DFT results

Q: What does rSCAN give for Ti3Al [I4/mmm]?
A: The D(E) averaged from about 0.2 eV below to about 0.2 eV above E_F is 0.953 states/eV per atom and the mean Fermi velocity ⟨v_F⟩ is 2.314 10⁵ m/s.

Task: estimate the HSE12s result for cubic NiCu3 [Pm-3m] (on the lattice of NiPt3) (remark: doubtful).
Answer: D(E) averaged from about 0.2 eV below to about 0.2 eV above E_F 0.338 states/eV per atom and near-E_F spin polarization -21.82 %

Q: What does HSE12s give for orthorhombic Co2CuAl3 [Cmmm]?
A: The D(E) averaged from about 0.2 eV below to about 0.2 eV above E_F is 0.335 states/eV per atom.

Q: What does DFT (PBEsol) give for orthorhombic CoNiAgIr [Pmm2] (+1% uniaxial strain along [010], other dimensions held)?
A: The D(E) averaged from about 0.2 eV below to about 0.2 eV above E_F is 1.377 states/eV per atom, the mean Fermi velocity ⟨v_F⟩ is 2.100 10⁵ m/s, the near-E_F spin polarization is -40.42 %, the maximum local spin moment is 1.678 Bohr magnetons, the strain energy is 1.363 meV/atom and the axial stress under uniaxial loading (tensile positive) is 3.464 GPa.

Q: What does HSEsol give for orthorhombic Pd3Cu5 [Cmmm] (+2.4% uniaxial strain along [001]) (remark: doubtful: it relaxed to a cell whose proportions differ from the given one's by over 8%)?
A: The D(E) averaged from about 0.2 eV below to about 0.2 eV above E_F is 0.224 states/eV per atom, the strain energy is -1.823 meV/atom and the axial stress under uniaxial loading (tensile positive) is -1.916 GPa.

Q: What does AM05 give for monoclinic B3AlN3As [Cm]?
A: The D(E) averaged from about 0.2 eV below to about 0.2 eV above E_F is 0.027 states/eV per atom.

Task: estimate the rMGGAC result for rhombohedral Al5N2P2Sb [R3m] (remark: doubtful).
Answer: D(E) averaged from about 0.2 eV below to about 0.2 eV above E_F 0.161 states/eV per atom

Task: estimate the HSE06 hybrid DFT result for RuPt3 [P4/mmm].
Answer: D(E) averaged from about 0.2 eV below to about 0.2 eV above E_F 0.791 states/eV per atom and mean Fermi velocity ⟨v_F⟩ 5.426 10⁵ m/s

Q: What does SCAN give for orthorhombic barium monosilicide [Imma]?
A: The D(E) averaged from about 0.2 eV below to about 0.2 eV above E_F is 0.314 states/eV per atom and the mean Fermi velocity ⟨v_F⟩ is 5.570 10⁵ m/s.

Q: What does DFT-LDA give for TaVC2 [Pmmn]?
A: The D(E) averaged from about 0.2 eV below to about 0.2 eV above E_F is 0.442 states/eV per atom.

Q: What does r2SCAN meta-GGA give for tetragonal Rh2IrSb [I4/mmm]?
A: The D(E) averaged from about 0.2 eV below to about 0.2 eV above E_F is 1.326 states/eV per atom and the mean Fermi velocity ⟨v_F⟩ is 2.505 10⁵ m/s.

Q: What does r2SCAN+SOC give for LaIrGaN [P4/nmm] (on the lattice of LaPtGaN)?
A: The D(E) averaged from about 0.2 eV below to about 0.2 eV above E_F is 0.349 states/eV per atom.

Task: estimate the DFT (PBEsol) result for La3CaAu [Pm-3m].
Answer: D(E) averaged from about 0.2 eV below to about 0.2 eV above E_F 2.539 states/eV per atom, Hill-averaged shear modulus G_H 4.36 GPa, Young's modulus (Voigt–Reuss–Hill average) 12.60 GPa, C11 54.43 GPa, C12 30.64 GPa and C44 1.88 GPa

Task: estimate the r2SCAN+SOC result for cubic LiMgPtSb [F-43m].
Answer: D(E) averaged from about 0.2 eV below to about 0.2 eV above E_F 0.080 states/eV per atom

Task: estimate the WC result for InTeS [Cmcm] (at 4.5 GPa) (remark: doubtful: the result may owe much to the strain of another method's geometry).
Answer: D(E) averaged from about 0.2 eV below to about 0.2 eV above E_F 0.207 states/eV per atom

Q: What does DFT (PBEsol) give for tetragonal MgIrGa [I4mm] (+2% biaxial strain in the (001) plane, other dimensions held)?
A: The D(E) averaged from about 0.2 eV below to about 0.2 eV above E_F is 0.488 states/eV per atom, the mean Fermi velocity ⟨v_F⟩ is 3.435 10⁵ m/s, the strain energy is 11.59 meV/atom and the mean in-plane normal stress in the tension-positive convention is 5.738 GPa.